Computed values

r²SCAN predicts that CaCu3AlSi (P2/m, no. 10) has a density of 5.16 g/cm³, an energy above competing phases of 40 meV/atom, a cohesive energy of 3.98 eV/atom and a states at Fermi level of 0.35 per eV per atom.
r²SCAN+rVV10 predicts that (As2H4)(H2S)6(As4S4)4 (P-1, no. 2) has a shear modulus of 4 GPa and a Young's modulus of 11 GPa.